tetragonal Ba5Au2Ga (space group I4/mcm)
functional: r2SCAN
magnetic moment: 0.1 μB/atom

triclinic Sr5Ca3Mn5Ti3O24 (space group P1)
functional: r2SCAN+U
magnetic moment: 0.1 μB/atom

monoclinic Rb3CdFe2F9 (space group C2)
functional: r2SCAN+U
magnetic moment: 0.0 μB/atom

tetragonal Y5Pd2Ag (space group I4/mcm)
functional: r2SCAN
magnetic moment: 0.1 μB/atom

trigonal LiCaCeCl6 (space group P-31c)
functional: r2SCAN+U
magnetic moment: 0.1 μB/atom

YFeRh4Ga2 (space group P4/mmm)
functional: r2SCAN
magnetic moment: 0.6 μB/atom

RbLiOsCl6 (space group P312)
functional: r2SCAN+rVV10
magnetic moment: 0.2 μB/atom

VFeBeGa (space group F-43m)
functional: r2SCAN
magnetic moment: 0.0 μB/atom

TiV5Mo4 (space group P4/mmm)
functional: r2SCAN
magnetic moment: 0.2 μB/atom

tetragonal SrLaTi2O6 (space group I-42m)
functional: r2SCAN+U
magnetic moment: 0.1 μB/atom

Ti3Nb2In2 (space group C2/m)
functional: r2SCAN
magnetic moment: 0.1 μB/atom

trigonal Ag2MnTi2S6 (space group P-31m)
functional: r2SCAN
magnetic moment: 0.0 μB/atom